{"compound": "Mo", "space_group": "Im-3m, cubic", "system": "Ru_Mo + O_i defect complex, 108-site supercell, pair distance 1.96 Å, no shared host neighbors, O coordinated to 4 Mo", "method": "r2SCAN meta-GGA", "d_min(O-Mo) [angstrom]": 1.97}